## OH-terminated amorphous SiO2 (4.1 OH nm⁻²), reaction O-[C10H23Si]* + HfCl4 → O-HfCl3* + [C10H23Si]Cl at a full inhibitor layer of (dimethylamino)dimethyl(octyl)silane (bound by SiMe2(nOct)(NMe2) + H* → SiC10H23* + C2H7N; 2.8 per nm²), less one molecule per cell,, 1.45 nm² cell, gas at 10 Pa
transition-state theory on HSE06-D3(BJ)//r²SCAN+rVV10 results
remark: not checked against measurements; an unconfirmed saddle; one patch of a glass that a learned potential made; the reference layer relaxed to a lower form; the slab has a lower form; with estimated vibrations
decadic logarithm of the rate coefficient in s⁻¹ for reaction out of the adsorbed state at 250 °C: -9.0